Bi₂O₂(SO₄) (#14)
functional: HSE06
formation energy: -1.30 eV per atom